* MnGeO4 [Pbcn]: r²SCAN+rVV10 atomic volume 9 A^3/atom
* CaSn2P2 [R-3m]: r2SCAN meta-GGA atomic volume 25 A^3/atom
* Si2BAs [I-42d]: r2SCAN meta-GGA atomic volume 16 A^3/atom
* UOCl4 [I4/m]: r2SCAN meta-GGA atomic volume 29 A^3/atom